DFT results

monoclinic HfZrO4(10-2) [ferroelectric hafnia (210)] grown on orthorhombic BiNbO4(010) by r2SCAN+rVV10 => work of separation 1.37 J/m², shortest distance across 2.05 Å, interface dipole 1.23 eV
F-43m CdSe(110) on F-43m InP(110) by r2SCAN+rVV10 => work of separation 1.30 J/m², shortest distance across 2.51 Å, interface dipole 0.0765 eV
monoclinic ZrO2(11-1) grown on orthorhombic Ag3PS4(100) by r2SCAN+rVV10 => work of separation 0.687 J/m², shortest distance across 2.17 Å, interface dipole 0.533 eV
Pnma GeSe(100) on Fm-3m Li3Sb(110) by r2SCAN+rVV10 => work of separation 0.601 J/m², shortest distance across 2.60 Å, interface dipole 0.0327 eV
rhombohedral Zr3O(0001) grown on cubic Mg3NF3(100) by r2SCAN+rVV10 (remark: this method failed a lab check: work of separation) => work of separation 1.65 J/m²
P4/mmm CoPt(100) on Pnnm PtO2(100) by r2SCAN+rVV10 (remark: this method failed a lab check: work of separation) => work of separation 3.15 J/m²
P21/c ZrO2(110) on P42/mnm TiO2(100) by r2SCAN+rVV10 => work of separation 1.13 J/m², shortest distance across 1.84 Å, interface dipole -1.31 eV
Fm-3m Au(110) on Pm-3m LuPd(110) by r2SCAN+rVV10 => work of separation 3.02 J/m², shortest distance across 2.71 Å, contact potential 1.51 eV
cubic Nb3Pt(100) grown on orthorhombic YGe(001) by r2SCAN+rVV10 => work of separation 2.95 J/m², shortest distance across 2.44 Å, contact potential 1.11 eV
rhombohedral MgB9N(0001) grown on cubic K2SiF6(111) by r2SCAN+rVV10 => work of separation 0.453 J/m², shortest distance across 2.09 Å, interface dipole 1.95 eV
orthorhombic TiSi(110) grown on monoclinic Zn3Mo2O9(001) by r2SCAN+rVV10 (remark: this method failed a lab check: work of separation) => work of separation 1.75 J/m²
rhombohedral Ba2NF(0001) grown on orthorhombic YF3(101) by r2SCAN+rVV10 => work of separation 1.01 J/m², shortest distance across 2.17 Å, interface dipole -0.705 eV